DFT results

1. GaBP2 in R3m, rhombohedral, +1.6% equibiaxial strain in (0001), other strain components zero: PBE hole mass (harmonic mean over directions) 0.251 m_e, energy relative to the unstrained cell 6.001 meV/atom, mean in-plane stress, positive in tension 3.653 GPa